Calculated properties

monoclinic (P21/c) Hf0.5Zr0.5O2 with Y on 6.25% of the cation sites and W on 3.12% of the cation sites, stress-free, one quasi-random Zr15Hf14Y2WO64 cell by r²SCAN+rVV10 => β angle 99.1 °, volume per cation 34.87 Å3